crystal; space group; system; method; result
Na2HgSiS3Se; Cm, monoclinic; lattice parameters set to Ag2HgSiS3Se values; hybrid DFT (HSE06); softest optical mode frequency at q = 0 (negative if unstable) 24.45 1/cm
LaCu2AsP; I4mm, tetragonal; -; SCAN; E_form -0.79 eV per atom